## Si at the Σ3(110) twist GB in bcc Mo, substitutional (Mo replaced), solute loading 2.37 atoms per nm²
PBEsol + Landauer transport results
remark: the same calculation in r2SCAN missed its lab check on pure metals' clean boundaries; may not be converged
specific resistance added to the clean boundary's: 0.167 fΩ m²
specific resistance: 0.908 fΩ m²
mean electron reflection probability: 52.1 %
Landauer conductance per area: 0.5736 ×10¹⁵ S/m²

## anatase TiO2 (I41/amd), interstitial Zn
DD-RSH-CAM results
remark: a lower state may be missing; this method missed its lab check on levels
zero phonon line (hole capture at charge +1): 4.24 eV
relaxation energy (hole capture at charge +1): 0.94 eV
mean phonon energy (hole capture at charge +1): 94 meV
lower bound on the Huang Rhys factor (hole capture at charge +1): 10.0
classical barrier to nonradiative capture (hole capture at charge +1): 2.91 eV
emission peak if radiative (hole capture at charge +1): 3.30 eV